Calculated properties

Zn2(CO3)(OH)2 [P21/c, monoclinic]
functional: DFT (r2SCAN)
average volume per atom: 8.9 A^3/atom

ThY2KSb2Te2 [P63/mmc, hexagonal]
functional: r²SCAN+rVV10
crystal density: 5.99 g/cm3
energy relative to competing phases: 18 meV/atom
E_coh per atom: 4.76 eV/atom
D(EF): 0.23 per eV per atom

Sn2RuH6 [Fm-3m, cubic]
functional: r²SCAN+rVV10
average volume per atom: 10.7 A^3/atom

W2MgCaO8 [P21/c, monoclinic]
functional: PBE0
net spin moment: 0.00 μ_B/atom

InCd3MgLiO6 [Fdd2, orthorhombic]
functional: DFT (r2SCAN)
formation energy per atom: -1.73 eV/atom

O1-CoO2 [P-3m1]
functional: r²SCAN+U+rVV10
E_exf: 22.5 meV Å⁻²

Li6TlSn8Br24 [C2]
functional: HSEsol
calculated minimum vertical gap between the valence and conduction bands: 1.78 eV
calculated energy gap including spin-orbit interaction: 1.75 eV
crystal density: 4.24 g/cm3
energy relative to competing phases: 56 meV/atom

WO3 (tungsten trioxide) [P-421m, tetragonal], (001)-oriented surface, on: cation
functional: DFT (r2SCAN)
H2O adsorption energy (ΔE_ads) at a cationic metal or metalloid center: -0.92 eV
NH3 adsorption energy (ΔE_ads) at a cationic metal or metalloid center: -1.27 eV
cation-site adsorption energy of H2O relative to that of NH3: 0.35 eV

W7HfThCa23O48 [P-1, triclinic]
functional: r²SCANh
crystal density: 5.41 g/cm3
energy relative to competing phases: 49 meV/atom

TiSmO2N [P21, monoclinic]
functional: hybrid DFT (HSE06)
remark: 4f levels left out
calculated band gap: 2.94 eV

Nb16N17 [I-4m2, tetragonal]
functional: DFT (PBEsol)
modulus of rigidity: 219 GPa
Young's modulus: 541 GPa

CuNi5B6(131) surface [Amm2, orthorhombic], spin-unpolarized
functional: DFT (r2SCAN)
surface energy γ: 1.48 J/m²

InPdNiAc2 [Amm2, orthorhombic]
functional: DFT (r2SCAN)
modulus of rigidity: 25 GPa
Young's modulus: 66 GPa

Ti8Ga7SbO28 [P1, triclinic]
functional: hybrid DFT (HSE06)
crystal density: 4.22 g/cm3

Zn7MgO8 [Cm, monoclinic]
functional: DD-r²SCANH with spin-orbit coupling
calculated band gap: 3.79 eV

ZnLi2Si [P63/mmc, hexagonal]
functional: DFT (r2SCAN)
bulk modulus B0: 50 GPa